r2SCAN meta-GGA predicts that CsCl-type MnV has a bulk modulus B of 89 GPa.
r2SCAN meta-GGA predicts that Zn3AuPtNiZr3 [P-6] has a bulk modulus B of 147 GPa.
r2SCAN meta-GGA predicts that Ga2Ir2Co2MnTi [P-4m2] has a bulk modulus B of 206 GPa.
r2SCAN meta-GGA gives Y2NiPtC [P4/mmm] a bulk modulus B of 129 GPa.